First-principles data

formula & symmetry & system & method & remark & result \\
\hline
gaseous GeMe3(SiMe3) & - & name: trimethyl(trimethylsilyl)germane & binary-encounter-Bethe (BEB) theory on G0W0 levels//ωB97X-D3(BJ) & not checked against measurements & total electron impact ionisation cross-section at 70 eV 27.3 Å²; total electron impact ionisation cross-section at 100 eV 25.9 Å²; total electron impact ionisation cross-section at 200 eV 19.8 Å²; total electron impact ionisation cross-section at 500 eV 11.3 Å²; total electron impact ionisation cross-section at 1000 eV 6.74 Å² \\
MgZn$_7$Se$_8$ & F-43m & boron-on-magnesium substitution, an ordered alloy, in the growth that favours it most, with chemical potentials relative to the elements of -0.17 eV for B and -2.64 eV for Mg & r²SCAN with HSE06 band edges + a hydrogenic model with r²SCAN's band mass & not checked against measurements & defect formation energy ΔH$_D$,q (q = 0, E$_F$ = E$_V$) 2.27 eV \\